Computed values

NV⁻ center in 3C-SiC with C at the cap site, Ge at the side site and Sn at the back site under (−2, +2, +2)% strain by r2SCAN energies of spin-polarised determinants => singlet–triplet splitting E(singlet) − E(triplet) 0.14 eV